First-principles data

crystal  space group  theory  electron density of states mass [m_e]  effective density of conduction states at 300 K [per cm³]  distance to the next conduction band [eV]  hole mass [m_e]  hole density of states mass [m_e]  effective density of valence states at 300 K [per cm³]
Cs$_{2}$MgCl$_{4}$  No. 62  r²SCAN+rVV10  0.42  6.7e+18  0.91  3.3  9.2  6.9e+20